DFT results

DFT (r2SCAN) gives YScGa$_6$Al$_4$N$_{12}$ [C2] an average distance from Y to its 4 nearest neighbors of 2.179 Å and an average distance from Sc to its 4 nearest neighbors of 2.076 Å.